Calculated properties

Crystal  Space group  Theory  Distance to the next valence band [eV]
Ba₂GeTe₅  Cm, #8  r²SCAN+rVV10  0.70
Ga₂Na₂GeO₆  C2/m, #12  DFT-r2SCAN  0.17
BiTlP₂Se₆  P2₁/c, #14  r²SCAN+rVV10  0.00
BaLiAs  P6̄m2, #187  r²SCAN+rVV10  0.41
SrTmInBr6  P-31c  r²SCAN+rVV10  0.45
AuCdCsSe₂  Cmme, #67  r²SCAN+rVV10  0.11
Sb₃O₄Cl  P2/c, #13  DFT-r2SCAN  0.00
AlLa₅Si₂O₁₃  Pm, #6  DFT-r2SCAN  0.26